| crystal | case | functional | remark | adsorption energy (negative if bound) [eV] |
|---|---|---|---|---|
| 1,3-dimethylimidazol-2-ylidene adsorbed on Si(100)-(2×1), with one Cl on each dimer atom | molecular adsorption, coverage 0.85 nm⁻² | rev-vdW-DF2//r2SCAN+rVV10 | not checked against measurements; a bond of the surface opens | -0.99 |
| Hf(MeCp)2Me(OMe) adsorbed on amorphous HfO2 with 6.7 OH per nm² | molecular adsorption, coverage 0.42 nm⁻² | RPBE-D3//r2SCAN+rVV10 | not checked against measurements; one small patch, and a learned potential made the glass | -1.47 |
| CHF3 adsorbed on the clean Rh(111) surface | molecular adsorption, coverage 1.01 nm⁻² | r2SCAN+rVV10 | this method missed its lab check | -0.30 |
| SiH4 adsorbed on α-quartz SiO2(0001) with 9.7 F per nm² | coverage 0.70 per nm², intact | ωB97M-V//r2SCAN+rVV10 | not checked against measurements | -0.18 |